r2SCAN+rVV10 predicts that a surface O atom (bonded to 3 Al; 3.7 Å below the adsorbate-free surface's top heavy atom) beside intact adsorbed AlEt3 on non-crystalline Al₂O₃ carrying 7.2 fluorine atoms per nm² of surface (adsorption density 0.90 nm⁻²) (remark: one small patch, and a learned potential made the glass; the surface is metastable, as it has a lower form; partly dissociated, with a bond stretched by over 18%; a bond of the surface opens) has a shortest O–Al bond length of 1.78 Å and a longest O–Al bond of 1.86 Å.